At the DFT-r2SCAN level, the O_i defect in Pt2Ge5 (C2/c, monoclinic) shows a volume that one added O atom takes up of 10.0 Å³ and a change of the cell's net moment with one O atom added of 0.00 μB.

According to DFT-r2SCAN, the O_i defect in PtAs (P-3m1, trigonal) has a volume that one added O atom takes up of 15.5 Å³ and a change of the cell's net moment with one O atom added of 0.00 μB.